| Crystal | Space group | System | Method | Remark | Result |
|---|---|---|---|---|---|
| anatase TiO2 | I41/amd | Ti vacancy, N↑ − N↓ equivalent to 1 μB at q = -1 and 0 μB at q = -2, higher-lying local minimum at q = -1 | r2SCAN | one charge is never the lowest (negative U); from an extrapolated curve; such values missed their lab check | E_rel (q = -1, from the q = -2 geometry) 1.30 eV; mean number of phonons emitted (Huang–Rhys factor) on relaxing in charge state -1 from the charge -2 geometry 42 |
| AlN | - | N self-interstitial complexed with a N self-interstitial, charge -2, Cs symmetry, atom: the defect's N with the shorter distance to its nearest N, with 1 N and 4 Al as neighbours | r2SCAN | - | largest principal self-force constant with all other atoms frozen 41.2 eV/Å²; middle eigenvalue of the on-site force-constant matrix with all other atoms held fixed 25.4 eV/Å²; on-site IFC (softest axis, other atoms fixed) 5.82 eV/Å² |